Computed values

Q: What does HISS give for Ca$_2$Al$_4$Se$_3$S$_5$ in P1, #1 (remark: doubtful: it includes the strain energy of another functional's geometry)?
A: The CaAl$_2$Se$_4$–CaAl$_2$S$_4$ mixing energy (Cccm endmembers as reference) is 9.331 meV atom⁻¹.

Q: What does TPSS give for CaAl$_2$Se$_3$S in Ccc2, #37 (remark: doubtful: it includes the strain energy of another functional's geometry)?
A: The CaAl$_2$Se$_4$–CaAl$_2$S$_4$ mixing energy (Cccm endmembers as reference) is 7.857 meV atom⁻¹.